Calculated properties

Task: estimate the PBE result for PtCu5 (C2/m).
Answer: mean distance from the Cu site to its 12 nearest neighbours 2.617 Å